Calculated properties

CoPt2Sc3 (P4/mmm), external pressure of 4 GPa
functional: DFT (LDA)
remark: doubtful
largest single-site spin moment (m_max): 0.000 μB

AlCuPtSc (F-43m)
functional: DFT-PBEsol
cell volume per atom: 15.1 Å³ per atom

Be3Se4Te2Zn3 (P3m1)
functional: SevenNet-0 (machine-learned potential)
wavenumber of the lowest-lying optical phonon at the Brillouin zone centre (negative if imaginary): 29.90 cm^-1

HgS (P3m1)
functional: r2SCAN+SOC
remark: doubtful: so small a gap may close between the k-points
theoretical Eg: 0.03 eV
experiment: HgS (phase not stated): band gap 2.0 eV (pigment vermilion)

N2TaW (P-6m2), (0001) plane strained biaxially by -1.2%
functional: DFT-PBEsol
mean density of states in a window of roughly ±0.2 eV centred on EF: 0.386 states/eV per atom
average electron speed at the Fermi level: 5.884 10⁵ m/s
E_strain: 7.285 meV atom⁻¹
average in-plane stress (tensile positive): -9.555 GPa

MnS4TiV (Cm)
functional: DFT-PBEsol
E_f: -1.09 eV atom⁻¹

Ac2HfN2S2 (I4/mmm), uniaxially strained by +3% along [001]
functional: MN15-L
remark: doubtful
hole conductivity effective mass (directional harmonic mean): 0.380 m_0

Ba2Fe2NiO6 (Cmce)
functional: PBE+U
magnetic moment: 0.00 μB per atom

Al2Co3Cu (P3m1), external pressure of 6 GPa
functional: v2-sregTM
magnetic moment: 0.64 μB per atom

Ge4Ni4Y3 (Immm)
functional: DFT-HSE06
E_f: -0.79 eV atom⁻¹

Ba2NbO6Tl (R-3)
functional: revTPSS
remark: doubtful: it includes the strain energy of another functional's geometry
E_f: -2.40 eV atom⁻¹

ScBr2I (C2/m)
functional: rev-vdW-DF2
remark: without LO-TO splitting
highest Γ-point phonon frequency: 278 cm^-1